A substitutional Pt impurity at the Be site (PtBe) in bromellite (beryllium oxide) was studied in HSE06, where its distance from the Pt atom to its nearest neighbour, O (charge -1) equals 2.07 Å, its displacement of the Pt atom from the lattice site (charge -1) equals 0.09 Å, its distance from the Pt atom to its nearest neighbour, O (charge -2) equals 1.99 Å, its displacement of the Pt atom from the lattice site (charge -2) equals 0.46 Å, its distance from the Pt atom to its nearest neighbour, Be (charge -4) equals 2.17 Å and its displacement of the Pt atom from the lattice site (charge -4) equals 0.09 Å.